Calculated properties

ZrOSe [P2$_{1}$3] by r²SCAN (remark: signs depend on the cell's orientation) → piezoelectric coefficient d$_{14}$ -5.7 pC/N
LaPtO$_{3}$ [Pbcm] by r²SCAN → average frequency weighted by the La partial VDOS 119 cm^-1, average frequency weighted by the Pt partial VDOS 153 cm^-1, average frequency weighted by the O partial VDOS 403 cm^-1
Mg$_{3}$CoO$_{4}$ [Cmmm] by r²SCAN+U → root-mean-square displacement of magnesium atoms along a at 298 K 0.064 angstrom, rms displacement of Mg along the b axis at 298 K 0.064 angstrom, rms displacement of Mg along c at 298 K 0.064 angstrom, root-mean-square displacement of cobalt atoms along a at 298 K 0.062 angstrom, rms displacement of Co along the b axis at 298 K 0.061 angstrom, rms displacement of Co along c at 298 K 0.061 angstrom
Rb2CrCl5·H2O [Pnma] by r²SCAN+U (remark: without LO-TO splitting) → highest-frequency Γ mode without LO–TO splitting 3523 cm^-1
GePN$_{3}$ [P2$_{1}$] by r²SCAN → average frequency weighted by the Ge partial VDOS 283 cm^-1, average frequency weighted by the P partial VDOS 578 cm^-1, average frequency weighted by the N partial VDOS 647 cm^-1
Sr$_{2}$NF [R$\bar{3}$m] by r²SCAN → static dielectric constant κ 20
Cs$_{2}$LiNd(BO$_{3}$)$_{2}$ [Pbcm] by r²SCAN → highest longitudinal-optic (LO) polar mode frequency 1358 cm^-1
Tl$_{2}$PdCl$_{6}$ [Fm$\bar{3}$m] by r²SCAN+rVV10 → one-dimensional rms displacement of Tl atoms at 298 K 0.174 angstrom, one-dimensional rms displacement of Pd atoms at 298 K 0.108 angstrom, one-dimensional rms displacement of Cl atoms at 298 K 0.151 angstrom
Sc2GeSe4 [Fd-3m] by r²SCAN+rVV10 → energy above the convex hull 88 meV/atom, cohesive energy 4.72 eV per atom, crystal density 4.46 g/cm^3
Ba$_{3}$Bi$_{2}$(PO$_{4}$)$_{4}$ [C2/c] by r²SCAN (remark: without LO-TO splitting) → highest-frequency Γ mode without LO–TO splitting 1166 cm^-1
LaCrOS$_{2}$ [Pnma], calculated at 600 K by r²SCAN → median mean free path (MFP) of heat-conducting phonons 17 nm, median speed of heat-carrying phonons 2.7 km/s, median heat-carrier lifetime 6.0 ps
RhBO$_{3}$ [R$\bar{3}$c], negative charge carriers (e⁻) by HSE06 with spin–orbit coupling → thermoelectric power (TEP) at room temperature with doping of 1e+18 per cubic centimetre -666 μV/K, thermoelectric power (TEP) at room temperature with doping of 1e+19 per cubic centimetre -468 μV/K, thermoelectric power (TEP) at room temperature with doping of 1e+20 per cubic centimetre -276 μV/K, thermoelectric power (TEP) at room temperature with doping of 1e+21 per cubic centimetre -125 μV/K